Calculated properties

formula, symmetry, system, functional, conduction band minimum below the vacuum level [eV]
Cu2GeTe3 (100), Imm2, 4.3 Å thick film, rev-vdW-DF2, 4.1